| formula | symmetry | system | theory | remark | result |
|---|---|---|---|---|---|
| HgHI | P1, no. 1 | - | HSE06+D3 | - | average electron effective mass 0.39 mₑ |
| Ga₄Ir₂Sc₃(110) surface | C2/m, no. 12 | 7.8 Å film | vdW-DF-cx | - | DOS near EF (about ±0.2 eV) 0.667 states/eV per atom |
| Hg2GeSiP4 | I-4 | - | r2SCAN | - | compression modulus 80 GPa |
| CdHg2Zn2Se5 | I-4m2 | (100) surface, 8.3 Å film | PET-OMat-S (machine-learned potential) | - | surface energy σ 0.20 J m-2 |
| Cd₄Mg₂SeS₄Te | Cm, no. 8 | - | MS0 | doubtful: it includes the strain energy of another functional's geometry | ΔH_mix relative to Mg₂Cd₄Se₅Te (Cm) and Mg₂Cd₄S₅Te (Cm) 1.668 meV atom⁻¹ |
| NbTi₂Sb | P4/mmm, no. 123 | - | MACE-MPA-0 (machine-learned potential) | - | modulus of rigidity (Hill average) 51.67 GPa; Hill-averaged Young's modulus 137.6 GPa; C11 186.8 GPa; C12 122.6 GPa; C13 94.42 GPa; C33 232.9 GPa |
| Fe₆B₂Si | Immm, no. 71 | cobalt replacing iron (Co_Fe) (10-fold site), 1 in 24 | PBEsol | - | DOS near EF (about ±0.4 eV) 1.004 states/eV per atom; spin polarisation in the vicinity of the Fermi level -12.44 %; total spin magnetic moment of the cell 33.53 μB; max. atomic spin moment ms 1.711 μB |
| Mo₂CaO₄ | Imma, no. 74 | chromium replacing molybdenum (Cr_Mo), 1 in 8 | r2SCAN | - | total spin magnetic moment of the cell 0.000 μB; max. atomic spin moment ms 2.530 μB |
| CrSnO4 | I-4m2 | - | PBEsol | - | compression modulus 186 GPa |
| In₅Au₃Sb | Imm2, no. 44 | - | HSE06 | - | DOS near EF (about ±0.2 eV) 0.268 states/eV per atom |
| LaAg5 | F-43m | neutral La-on-Ag antisite (16-fold site), 24-atom cell | LDA | - | DOS near EF (about ±0.4 eV) 0.565 states/eV per atom |
| Ag₂MgSiS₄ | I4̄2m, no. 121 | - | HSE06 | - | average volume per atom 21.9 Å³ per atom |
| Pb6SSe2Te3 | P1 | As substituting for Te (site 2 of 3), 1 in 6 | HSE06 | doubtful: it includes the strain energy of another functional's geometry | substitution energy E_sub 1.38 eV |
| InZnMg | P6̄m2, no. 187 | - | r2SCAN+SOC | - | ΔEf -0.03 eV atom⁻¹ |
| Mo9NiSi6 | C2 | - | r2SCAN | - | unit cell dimension a 10.72 Å; lattice parameter b 9.540 Å; c-axis length 4.897 Å |
| Ni₇Fe₂(0001) surface | P3̄1m, no. 162 | 12.0 Å film | r2SCAN | - | mean nearest-neighbour distance 2.448 Å; film thickness (nucleus to nucleus) 10.01 Å; shortest interatomic distance 2.436 Å |